We ran HSE on monoclinic Na3CeEr2S6 [C2/m, #12] (remark: 4f levels left out) and found that its theoretical bandgap is 2.96 eV.